Simulation summary

rutile TiO2 with 1 Ti replaced by Sn in a supercell of 8 formula units, (101) thin film commensurately strained to IrO2, film space group P-1 | r²SCAN+rVV10 (remark: not checked against measurements; for one orientation of the dopants) | mean bond length of Ti: 1.949 Å | shortest bond of Ti: 1.916 Å | effective coordination number of Ti: 6 | largest displacement of Ti from its ideal site: 0.06 Å | mean bond length of Sn: 2.032 Å | shortest bond of Sn: 2.009 Å
CH2CHCH2-covered Si-terminated NiSi2(111), slab cell with a surface area of 1.15 nm² | RPBE//rev-vdW-DF2 (remark: not checked against measurements; the surface itself rearranges) | mean formation energy per adsorbate (2.6 per nm², against CH4(g) and H2(g)): 3.38 eV | mean formation energy per adsorbate (3.5 per nm², against CH4(g) and H2(g)): 3.46 eV | mean formation energy per adsorbate (4.3 per nm², against CH4(g) and H2(g)): 3.55 eV | mean formation energy per adsorbate (5.2 per nm², against CH4(g) and H2(g)): 3.64 eV
clean TiN(100) surface, bis(ethylcyclopentadienyl)ruthenium adsorbed on a full inhibitor layer of acetic acid (bound by AcOH → C2H3O2* + ½ H2; 5.6 per nm²), in-plane cell area 1.78 nm² | r²SCAN+rVV10 (remark: not checked against measurements) | molecular adsorption energy (negative if bound): -0.62 eV
free-standing HfO2 slab (parent phase: antipolar orthorhombic Pbca, orientation: (211), cation layers: 2), clean slab, indexed to a 10.0 × 5.2 × 5.0 Å bulk cell | r²SCAN+rVV10 (remark: not checked against measurements) | spacing between cation layers 1 and 2 (counted from the surface, mean of both faces): 2.947 Å
amorphous In-Ga-Zn-O (In:Ga:Zn = 3:1:2), In atom (bonded to 5 O; 3.56 Å from the defect) at interstitial H (charge -1; as H on metal; nearest metals Zn at 1.6 Å, Zn at 1.7 Å, Ga at 3.1 Å, In at 3.3 Å and In at 3.3 Å) | DFT (r2SCAN) (remark: such values missed their lab check, which had only other elements; a learned potential made the glass; usually not the lowest form at this charge) | quadrupole coupling C_Q of ¹¹⁵In: -188 MHz | field-gradient asymmetry η: 0.89
SiC (P6_3mc), primary knock-on silicon atom, one simulation of a 20.6 eV primary knock-on atom with 4 bonds to C on one of the crystallographically distinct 4H sites, supercell of 192 atoms at 0 K, launched in the [1 -0.01 -0.99 -0.23] direction, 4° from head-on to a bonded atom, along a line missing the carbon atom 1.9 Å ahead by 0.1 Å | HSE06 on r²SCAN geometries (remark: not checked against measurements) | potential energy over the perfect crystal's (at the trajectory's highest frame): 17.84 eV
benzene adsorbed on bare Cu2O(111), molecular adsorption, coverage 0.81 nm⁻² | r²SCAN+rVV10 | shortest bond from adsorbate C to surface Cu: 2.12 Å | largest change in C-C bond length on adsorption: 0.024 Å
Re2Al (I4/mmm), single Al self-diffusion hop by the vacancy mechanism, jump vector (-1, 1, 0) in fractional coordinates, jump length 4.22 Å | PBEsol + a wind-force scattering model (remark: the same calculation in r2SCAN missed its lab check; its sign is often wrong in transition metals) | electron-wind coefficient K, the wind's effective charge times the resistivity (negative if pushed along the electron flow) (current along the jump): 70 μΩ cm
atomic N adsorbed on W(110) | rev-vdW-DF2 (remark: this method missed its lab check) | formation energy (against NH3(g) and H2(g)): -1.09 eV
CoSi(100) slab with Co/Si termination and a CH adsorbate layer, slab cell with a surface area of 1.17 nm² | RPBE//rev-vdW-DF2 (remark: not checked against measurements) | mean formation energy per adsorbate (0.9 per nm², against CH4(g) and H2(g)): 1.71 eV | mean formation energy per adsorbate (3.4 per nm², against CH4(g) and H2(g)): 1.71 eV | mean formation energy per adsorbate (5.1 per nm², against CH4(g) and H2(g)): 1.78 eV | mean formation energy per adsorbate (6.8 per nm², against CH4(g) and H2(g)): 2.08 eV | mean formation energy per adsorbate (10.2 per nm², against CH4(g) and H2(g)): 2.34 eV
decomposition of surface-bound CHNH2 to surface-bound NH2 and CH on silicon-terminated Mo3Si(110) | r²SCAN+rVV10//rev-vdW-DF2 (remark: the same calculation in rev-vdW-DF2 missed its lab check) | activation barrier from the adsorbed reactant: 1.03 eV
gas-phase reaction AlO2⁻ → AlO + O⁻ | ωB97M-V//ωB97X-D3(BJ) (remark: not checked against measurements) | dissociation energy at 0 K: 6.50 eV
GaP (F-43m), twin lamella three spacings thick on (111), both faces together, repeated every 57 Å | TASK on r²SCAN geometries (remark: not checked against measurements) | calculated band gap without the fault: 2.381 eV
monoclinic (P21/c) Hf0.5Zr0.5O2 with Lu on 12.5% of the cation sites and compensating vacancies on 3.12% of the O sites, stress-free, one quasi-random Hf14Zr14Lu4O62 cell | r²SCAN+rVV10 | density: 8.052 g/cm³ | effective polar phonon frequency: 344 cm-1
Ti-doped monoclinic HfO2 (P21/c) with 9.38% of cation sites substituted, unstressed, disorder represented by a single Hf29Ti3O64 quasirandom cell | r²SCAN+rVV10 | mean Bader charge of Ti: 2.35 e | mean Bader charge of Hf: 2.72 e | mean Bader charge of O: -1.34 e
Ni_5 on clean Ta-terminated θ-TaN(0001), unreacted adsorbed state | RPBE (remark: the same calculation in r2SCAN+rVV10 missed its lab check) | energy of the heaped or upright form less the flat-lying form: 1.70 eV
HfZrO4 (Pc), Pt atom occupying a Hf lattice site, M_tot = 1 μ_B at q = -3, M_tot = 0 μ_B at q = -4 | DD-r²SCAN (remark: it has rearranged away from the named sites; one charge is never the lowest (negative U); one vibration describes it poorly; other motions may carry the capture; such barriers missed their lab check, and real ones can be far lower) | Marcus capture barrier (electron capture at charge -3): 0.06 eV
alpha-Al2O3, As atom occupying an Al lattice site, charge -3, spin 1/2, about C1 symmetry, nucleus: Al with 6 O at 1.85 to 2.02 Å, 2.67 Å from the atom with the most spin | r²SCAN on HSE06 geometries (remark: this charge is never the stable one) | net spin on the atom (in its Voronoi cell): 0.053 electrons
(0001) face of beta-Si3N4 carrying 6.0 NH2 sites and 6.0 NH sites per nm², band of the scissor of NH2 bonded to Si (mixed with the antisymmetric deformation of CH3 bonded to N; one mode per cell) at the reacting site after the step N-H* + SiMe2(NMe2)2 → N-SiMe(NMe2)2* + CH4, 1.5 nm² per periodic cell | DFT (PBEsol) (remark: such values missed their lab check in r2SCAN+rVV10; the product may have lower forms) | harmonic wavenumber: 1460 cm-1
CH on Si-terminated tetragonal MoSi2(112) with 7.3 preadsorbed Si atoms/nm², slab cell with a surface area of 1.24 nm² | r²SCAN+rVV10//rev-vdW-DF2 (remark: the same calculation in rev-vdW-DF2 missed its lab check on clean surfaces; the search may have missed a lower arrangement of the layer) | formation energy (against CH4(g) and H2(g)): 1.19 eV
Al3Ta (I4/mmm), vacancy on the Al sublattice, Strukturbericht D022, Wyckoff position of multiplicity 4, point symmetry -4m2 | r²SCAN + dilute-defect thermodynamics with r²SCAN vibrations (remark: this method missed its lab check on diffusion in compounds) | log10 of the equilibrium concentration per lattice site at 400 °C (stoichiometric crystal): -16.2 | log10 of the equilibrium concentration per lattice site at 400 °C (0.2 at.% excess Al): -18.7 | log10 of the equilibrium concentration per lattice site at 400 °C (0.2 at.% excess Ta): -14.4
OsAl (Pm-3m), vacancy on the Al sublattice | RPBE (remark: the same calculation in r2SCAN missed its lab check on diffusion in compounds; its lowest form is Os vacancy plus Os on Al's site; uses lower magnetic states in which it wasn't relaxed) | migration barrier: 2.93 eV | activation energy of diffusion, formation plus migration (stoichiometric crystal at 300 °C): 4.87 eV | saddle-point energy relative to the unreconstructed defect: 1.70 eV
single Fe atom adsorbed on Fe(100) | transition-state theory on r²SCAN+rVV10 (remark: this method missed its lab check on barriers; the prefactor is assumed, and may be tenfold off) | rate per path of exchange with a surface atom (25 °C): 2.9e-12 s⁻¹ | rate per path of exchange with a surface atom (100 °C): 2.9e-07 s⁻¹ | rate per path of exchange with a surface atom (250 °C): 0.15 s⁻¹ | rate per path of exchange with a surface atom (400 °C): 240 s⁻¹
pristine Ru(0001), C atom (in CH3; bonded to 3 H, and to 3 Ru of the surface) of the adsorbed product of the step GaMe3 → GaMe2* + Me*, θ = 0.99 nm⁻² | RPBE ΔSCF on r²SCAN+rVV10 geometries (remark: its lab check passed, but had no case like this; the product may have lower forms) | core-level C 1s binding energy (from the Fermi level, calibrated to one measured line): 284.19 eV